With hybrid DFT (HSE06), we obtain for tetragonal AgAs6AuCa4Cu8 [I-42m] (remark: doubtful: it includes the strain energy of another functional's geometry) an energy of mixing from Ca2AgCu4As3 and Ca2AuCu4As3 in the P-4m2 structure of -0.458 meV/atom.